Calculated properties

PBEsol predicts that TlPF6 (space group R-3) (remark: doubtful: two programs disagree under PBEsol) has a Δn (ne − no) of 0.038.
PET-OMat-S (machine-learned potential) gives ordered Ba0.75Ca0.25Se (space group P4/mmm) a polycrystalline shear modulus in the Voigt-Reuss-Hill approximation of 22.04 GPa, a Hill Young's modulus EH of 55.14 GPa, a stiffness matrix element C11 of 64.34 GPa, a stiffness matrix element C12 of 31.98 GPa, a stiffness matrix element C13 of 14.05 GPa and a stiffness matrix element C33 of 82.86 GPa.
r2SCAN predicts that FrAgCu2TeSe (space group C2/m) ((2,2) superlattice) has an electron effective mass of 0.49 m₀.
r2SCAN gives ZrTiAu (space group I4mm) a heat of formation of -0.42 eV/atom.
PBEsol gives NaAlTe2 (space group R-3m) a stiffness matrix element C33 of 57.81 GPa, a stiffness matrix element C44 of 18.73 GPa, a Poisson's ratio from the Hill-averaged bulk and shear moduli of 0.239, an isotropic aggregate VP of 3.807 km/s, a S-wave velocity of the polycrystalline material of 2.228 km/s and a θD^el of 246.4 K.
PBEsol predicts that Ti6Zn2AlIn3 (space group I4mm) has a mean atomic volume of 16.8 Å³ per atom.
r²SCAN+rVV10 gives ZrNiZnAl (space group P-3m1) a mean atomic volume of 15.4 Å³ per atom.
MACE-MPA-0 (machine-learned potential) predicts that Zr2VZn (space group P4/mmm) (remark: without LO-TO splitting) has a highest phonon wavenumber at q = 0 (without LO–TO splitting) of 139 1/cm.